Computed values

| formula | symmetry | system | measured | functional | result |
|---|---|---|---|---|---|
| BaZnSi5 | Pnma | - | - | DFT (r2SCAN) | formation energy -0.2 eV/atom |
| Tb2MgGe2H | P4/mbm | - | - | DFT-PBEsol | density 7.56 g/cm³; states at Fermi level 0.24 per eV per atom |
| WRu3 | P63/mmc | - | - | DFT (r2SCAN) | shear modulus 173 GPa; Young's modulus 443 GPa |
| LiAgB2S4 | I-4 | - | - | DFT (r2SCAN) | bulk modulus 86 GPa |
| SiC | Pbam | - | SiC (phase not stated): band gap = 2.3 eV (298 K, one of two polymorphs) | HSEsol | calculated band gap 3.2 eV |
| GeSi3O8 | P3_221 | - | - | DFT (r2SCAN) | density 3.07 g/cm³; energy above competing phases 22 meV/atom; cohesive energy 6.08 eV/atom |
| Cs3NiO3 | P2_1/c | - | - | r2SCAN+U, quasi-harmonic to first order | mean linear thermal expansion at 300 K by r2SCAN+U 21.8 10⁻⁶/K; mean Grüneisen parameter at 300 K by r2SCAN+U 1.18; thermal pressure coefficient at 300 K by r2SCAN+U 1.86 MPa/K |
| Co3Mn7O11 | P1 | - | - | r2SCAN+U | calculated band gap 0.9 eV |
| Sc7As3Se6 | P4/mmm | - | - | hybrid DFT (HSE06) | calculated least direct gap 0.18 eV |
| Ga2Si2O7 | P-1 | - | - | DFT (r2SCAN) | formation energy -2.6 eV/atom |
| MgP2 | Pna2_1 | - | - | DD-r2SCANH | excess of the least direct gap over the band gap by DD-r2SCANH 0.26 eV |
| AgHgCdInS4 | I-4 | (102) surface | - | r2SCAN+rVV10 | surface energy 0.5 J/m2 |
| ThInSnSb | P21/m | - | - | DFT (r2SCAN) | bulk modulus 65 GPa |
| RbBaSnNbO6 | P6_3mc | - | - | DFT (r2SCAN) | volume 15 Å³/atom |
| ZnBe2Se3 | Cc | temperature: 300, grain: 20 | - | Boltzmann equation in r2SCAN+rVV10 | mean lattice thermal conductivity at 300 K by the Boltzmann equation in r2SCAN 19.73 W/(m K); lattice thermal conductivity in its worst direction at 300 K by the Boltzmann equation in r2SCAN 18.11 W/(m K); ratio of the best direction's lattice thermal conductivity to the worst's at 300 K by the Boltzmann equation in r2SCAN 1.16; mean width of the phonons, as a share of their frequency, at 300 K by the Boltzmann equation in r2SCAN 0.52 %; share of the lattice thermal conductivity that is tunnelling between modes at 300 K by the Boltzmann equation in r2SCAN 0.58 %; mean lattice thermal conductivity in r2SCAN with dispersion forces at 300 K in grains of 20 nm 3.6 W/(m K) |
| CsTlTi4V6O24 | P2_1 | - | - | r2SCAN+U | net magnetic moment 0.0 μB/atom |
| SiSeS | P2_1/c | - | - | vdW-DF-cx | net magnetic moment 0.0 μB/atom |
| Cu2MoO4 | Ibam | - | - | r2SCAN+U | volume 13 Å³/atom |
| Mg2PtAuSnSb | R3m | wavelength: 633, thickness: 10 | - | DFT-PBEsol | yellowness b* -17; chroma C* 18; share of sunlight that a flat surface absorbs 39 %; transmittance of daylight through a film 10 nm thick 52 %; width of the hyperbolic range of photon energy 0.00 eV; contrast of the reflectance between polarisations at 633 nm 7 points |
| cristobalite-like boron phosphate | - | - | - | DD-RSH-CAM | calculated excess of the least direct gap over the band gap by DD-RSH-CAM 0.25 eV |
| rutile hafnium dioxide | - | - | HfO2 (phase not stated): formation enthalpy = -1113 kJ/mol (298 K) | HSEsol | formation energy -3.7 eV/atom |
| Hf4Te3Se5 | P3m1 | - | - | DFT (r2SCAN) | density 7.12 g/cm³; energy above competing phases 9 meV/atom |
| HfSnO4 | Pmn2_1 | - | - | DD-RSH-CAM with spin-orbit coupling | calculated band gap 5.3 eV |
| BaAcScZrO6 | C2/m | - | - | DFT (LDA) | density 7.23 g/cm³; energy above competing phases 13 meV/atom |
| YCuO2 | P2/c | - | - | r2SCAN+U | formation energy -2.7 eV/atom |
| Sr2Cu2O5 | Pnma | - | - | r2SCAN+U | density 4.82 g/cm³; energy above competing phases 68 meV/atom |
| CdZnSb2 | P2_1/c | temperature: 300 | - | Boltzmann equation in r2SCAN+rVV10 | mean lattice thermal conductivity at 300 K by the Boltzmann equation in r2SCAN 1.10 W/(m K); lattice thermal conductivity in its worst direction at 300 K by the Boltzmann equation in r2SCAN 0.99 W/(m K); ratio of the best direction's lattice thermal conductivity to the worst's at 300 K by the Boltzmann equation in r2SCAN 1.28; mean width of the phonons, as a share of their frequency, at 300 K by the Boltzmann equation in r2SCAN 4.82 %; share of the lattice thermal conductivity that is tunnelling between modes at 300 K by the Boltzmann equation in r2SCAN 13.87 % |
| Ba2BiAlS5 | Pnma | - | - | r2SCAN with the gap of HSE06, with independent particles | film's extinction coefficient k at 248 nm 1.25; film's refractive index n at 248 nm 2.78 |
| YAgTe2 | P-42_1m | - | - | r2SCAN+rVV10 | net magnetic moment 0.0 μB/atom |
| LiSbO2 | C2/c | - | - | hybrid DFT (HSE06) | complexity factor of the holes in HSE06 3.9; hole mass in HSE06, in the lightest direction 1.44 mₑ; hole mass in HSE06, in the heaviest direction 3.91 mₑ; least vertical distance from the holes' band to the next, near its edge, in HSE06 1.20 eV; assured complexity factor of the holes in HSE06 1.9; assured density-of-states mass of the holes in HSE06 3.33 mₑ |
| KGa5SnP6 | P3m1 | (11-20) facet | - | DFT (r2SCAN) | surface energy 0.9 J/m2 |
| FeTi2NbO8 | C2/m | - | - | r2SCAN+U | net magnetic moment 0.0 μB/atom |